Task: estimate the one-shot HSE06 on r²SCAN+rVV10 orbitals and geometries result for a substrate-free Hf₀.₅Zr₀.₅O₂ film 3 cation layers thick, cut parallel to the (100) plane of the antipolar Pbca crystal (10.0 x 5.2 x 5.1 Å reference cell for hkl, interleaved Hf and Zr planes, uncovered surfaces) (remark: this method missed its lab check; it may have no barrier to the lower form; only metastable; the k-mesh can miss a band edge).
Answer: ionisation energy (from the bulk band edge, face with the higher vacuum level) 8.70 eV and ionisation energy (from the bulk band edge, face with the lower vacuum level) 8.49 eV